Q: What does PBE+D3(BJ) give for Sn₄S₅Se₃ [Pm] (Pm ordering, 33% unlike pairs)?
A: The energy relative to the Pm ordering with 50% unlike pairs is 2.611 meV/atom.

Q: What does DFT (LDA) give for InGa₂As₃ [Pm] (Pm ordering, 44% unlike pairs)?
A: The energy relative to the Pm ordering with 50% unlike pairs is -1.985 meV/atom.